Calculated properties

The (001) surface plane of tetragonal PdNi4Cu4 in I4/mmm (t_film = 5.3 Å) was studied in PBEsol, where its specific surface energy equals 2.22 J m-2.
The (100) surface plane of monoclinic BaAg2SiSe2Te2 in C2 (t_film = 11.0 Å) was studied in PBEsol, where its specific surface energy equals 0.23 J m-2.
Within HSE06, the (101) surface plane of tetragonal Nb2Co in I4/mcm (t_film = 9.6 Å) (remark: doubtful: it includes the strain energy of another functional's geometry) is found to have a specific surface energy of 2.78 J m-2.
The (010) surface plane of monoclinic BiIn3S6 in P21/m (t_film = 5.8 Å) was studied in PET-OMat-S+D3(BJ) (machine-learned potential), where its specific surface energy equals 0.80 J m-2.
Within MS0, the (100) surface plane of tetragonal FeCoPt in I4mm (t_film = 4.0 Å) (remark: doubtful: it includes the strain energy of another functional's geometry) is found to have a specific surface energy of 2.26 J m-2.
Within r2SCAN, the (100) surface plane of orthorhombic TaMoSi in Pnma (t_film = 3.4 Å) is found to have a specific surface energy of 2.79 J m-2.
Within PET-OMat-S (machine-learned potential), the (100) surface plane of tetragonal BaZn2Sb2 in P4/nmm (t_film = 10.1 Å) is found to have a specific surface energy of 0.28 J m-2.
Within r2SCAN, the (10-10) surface plane of trigonal Y3PTe2 in P-3m1 (t_film = 7.1 Å) is found to have a specific surface energy of 1.09 J m-2.
The (001) surface plane of orthorhombic AgZn4 in Immm (t_film = 20.4 Å) was studied in OFR2 (remark: doubtful: it includes the strain energy of another functional's geometry), where its specific surface energy equals 1.27 J m-2.
The (010) surface plane of monoclinic CuNi3Sn2Sb in Cm (t_film = 9.9 Å) was studied in SevenNet-l3i5 (machine-learned potential), where its specific surface energy equals 1.02 J m-2.
The (100) surface plane of tetragonal Sc2Cu2Zn in P4/mbm (t_film = 10.5 Å) was studied in mBEEF (remark: doubtful: it includes the strain energy of another functional's geometry), where its specific surface energy equals 1.41 J m-2.
The (110) surface plane of monoclinic BaRu2O8 in C2/m (t_film = 14.1 Å) was studied in MACE-MPA-0 (machine-learned potential), where its specific surface energy equals 0.01 J m-2.
The (100) surface plane of monoclinic Cu2Ru3O8 in C2/m (t_film = 14.1 Å) was studied in r2SCAN+rVV10, where its specific surface energy equals 0.63 J m-2.
The (110) surface plane of cubic TaRuCoZn in F-43m (t_film = 4.2 Å) was studied in r2SCAN+rVV10, where its specific surface energy equals 2.79 J m-2.
The (100) surface of Zr2Sn in P4/nmm (4.1 Å film) was studied in r2SCAN, where its specific surface energy equals 1.68 J m-2.
The (0001) surface of hexagonal LaH3O3 in P63/m (9.5 Å film) was studied in r2SCAN+D3(BJ)+SOC, where its specific surface energy equals 0.84 J m-2.
Within HISS, the (100) surface plane of tetragonal NiAgCu2 in I4/mmm (t_film = 5.6 Å) (remark: doubtful: it includes the strain energy of another functional's geometry) is found to have a specific surface energy of 1.38 J m-2.
The (010) surface plane of orthorhombic NbCo in Pnma (t_film = 5.9 Å) was studied in r2SCAN+rVV10, where its specific surface energy equals 3.01 J m-2.
Within PBEsol, the (001) surface plane of MoSi2-type OsAl2 (t_film = 8.3 Å) is found to have a specific surface energy of 2.17 J m-2.
The (001) surface of FeAlGe in P4/nmm (10.9 Å film) was studied in PET-OMat-S (machine-learned potential), where its specific surface energy equals 1.18 J m-2.
Within HSE06, the (010) surface of La5RuSn2 in Pbam (6.2 Å film) (remark: doubtful: it includes the strain energy of another functional's geometry) is found to have a specific surface energy of 0.84 J m-2.
Within PET-OMat-S (machine-learned potential), the (100) surface plane of tetragonal Ti4CoCu3 in I4mm (t_film = 10.7 Å) is found to have a specific surface energy of 1.75 J m-2.
Within HSE06, the (010) surface plane of O′3-type Na3SbCo2O6 (t_film = 9.1 Å) (remark: doubtful: it includes the strain energy of another functional's geometry) is found to have a specific surface energy of 0.65 J m-2.
Within HSE06, the (0001) surface of Ti6Sn2O in P-3m1 (9.4 Å film) (remark: doubtful: it includes the strain energy of another functional's geometry) is found to have a specific surface energy of 2.09 J m-2.